Computed values

1. Au6Zr2Sc [C2/m], neutral Zr on the Au site (next to 5 Au, 1 Sc and 4 Zr), 27-atom cell: BEEF-vdW N(E) within ~0.4 eV of E_F 0.599 states/eV per atom
2. Hf4CuZn [P4/mmm], (110) surface, 6.7 Å film: MACE-MPA-0 (machine-learned potential) surface energy σ 1.75 J/m²